Calculated properties

Hf3ZrMn4Rh4Ge4 in #215 by SevenNet-l3i5 (machine-learned potential) => E_form -0.5 eV/atom